DFT results

According to r²SCAN+rVV10, the band of the torsion of OH bonded to Hf (one mode per cell) at the reacting site after the step Hf-O-H* + Ti(OMe)4 → Hf-O-Ti(OMe)3* + MeOH (earlier: HfCl4 binds at O-H and loses Cl as HCl, then H2O replaces the grafted group's Cl with OH, releasing HCl (three times)) on α-cristobalite SiO2(101) with 4.9 single silanols per nm² (1.6 nm² cell) (remark: such values missed their lab check in r2SCAN+rVV10; the product may have lower forms; less sure, as it couples to atoms that were held) has a harmonic wavenumber of 369 cm-1.